When the reaction Ru(tmm)(CO)3 → Ru(tmm)(CO)2* + CO (Ru(tmm)(CO)3 = tricarbonyl(trimethylenemethane)ruthenium) on amorphous Al2O3 with 7.2 OH/nm² (1.11 nm² cell) is calculated with r²SCAN+rVV10 (remark: one patch of a glass that a learned potential made; the slab has a lower form), the r(Ru–O) for the bond formed, product structure is 2.21 Å. When the Σ5 (310)[001] symmetric tilt grain boundary in bcc Mo (pulled along its normal at 0 K with the lateral lattice held, 52-site bicrystal 5.2 Å across at its narrowest with boundaries 13 Å apart, 450 eV cutoff, strain counted from the clean bicrystal's length) is calculated with r²SCAN, the distance between the Mo-Mo neighbours that the load stretches most (at 0% strain) is 2.53 Å and the radius of the largest cavity at a strain of 0%, from its centre to the nearest nucleus is 2.2 Å. We ran optB88-vdW//r²SCAN+rVV10 on the reaction [C4H9S]* + Hf(NMe2)4 → NMe2* + [C4H9S]Hf(NMe2)3 (Hf(NMe2)4 = tetrakis(dimethylamido)hafnium) at a full inhibitor layer of butanethiol (bound by BuSH + OH* → C4H9S* + H2O; 5.2 per nm²) on amorphous InGaZnO4 with 6.9 OH/nm² (1.16 nm² cell) (remark: not checked against measurements; a higher saddle may lie on the way; from a constrained structure, not a true saddle; one patch of a glass that a learned potential made; the slab has a lower form) and found that its saddle-point energy relative to the isolated reactants is 1.30 eV and its ΔE‡ (from the adsorbed state) is 2.33 eV. We ran HSE06 on a Re(Si) center in alpha-quartz SiO2 (P3221) (net spin 2 μB at charge +1 and 1 μB at charge 0) (remark: from an extrapolated curve; such barriers missed their lab check, and real ones can be far lower) and found that its classical electron capture barrier at charge +1 from the configuration coordinate diagram is 1.28 eV. When the gas-phase reaction Al(CH3CH(CH3)O)(CH3)2 → Al(CH3CHO)(CH3)2 + CH3 is calculated with PBE0-D3(BJ) (remark: not checked against measurements), the 298 K enthalpy of reaction is 342.0 kJ mol⁻¹ and the reaction entropy at 298 K and 1 bar is 183 J/(mol K). When SiCl4* → SiCl3* + Cl* on O-precovered, Si-terminated tetragonal MoSi2(112) (12.1 O/nm²) (1.24 nm² cell) is calculated with harmonic transition-state theory on optB88-vdW//rev-vdW-DF2 (remark: the same calculation in rev-vdW-DF2 missed its lab check on clean surfaces' barriers; the layer has a lower arrangement that the search missed; the surface itself rearranges; may include a further rebuilding of the surface), the log₁₀ of the reaction probability per gas-surface collision at 300 °C, without blocking by the layer is -8.7. We ran r²SCAN+rVV10 on P(OMe)3 adsorbed on bare Cu(111) (coverage 1.14 per nm², intact) and found that its adsorbate charge state from Bader charge analysis (net charge, electron gain negative) is 0.09 e and its adsorption-induced work function change is -1.52 eV. When dissociation of adsorbed CH3CH into CH3C* and H* on Si-terminated C54 TiSi2(111) is calculated with RPBE//rev-vdW-DF2, the activation energy (Ea) relative to the adsorbed reactant state is 0.62 eV. When the gas-phase ion-pair formation e⁻ + InH3(NMe3) → InH3⁻ + NMe3⁺ + e⁻ is calculated with B2GP-PLYP-D3(BJ)//ωB97X-D3(BJ) (remark: not checked against measurements), the 0 K thermochemical threshold energy is 8.22 eV. We ran PBEsol on Al-doped wurtzite Ga0.75Sc0.25N with Al on 16.7% of cation sites (stress-free, one quasi-random Ga28Sc12Al8N48 cell, uniform polarization reversal through the layered hexagonal structure) (remark: the same calculation in r2SCAN+rVV10 missed its lab check; real films switch at far lower fields) and found that its intrinsic Ec from the steepest slope of the path (forward) is 22.2 MV/cm and its intrinsic Ec from the steepest slope of the path (backward) is 22.1 MV/cm. When an O atom (bonded to 2 In and 1 Zn at 1.94 to 2.20 Å) in In-Ga-Zn oxide (amorphous, 5:1:6 metal atomic ratio) (defect-free, quenched sample 1) is calculated with LAK on r²SCAN geometries (remark: such values missed their lab check; a learned potential made the glass; the sign means little, as η is near 1), the ¹⁷O quadrupolar coupling constant C_Q is 3.16 MHz. When ion-pair production in the gas phase (e + Hf(NCO)4 → Hf(NCO)3⁺ + NCO⁻ + e) is calculated with PBE0-D3(BJ)//ωB97X-D3(BJ) (remark: not checked against measurements), the 0 K thermochemical threshold energy is 9.24 eV.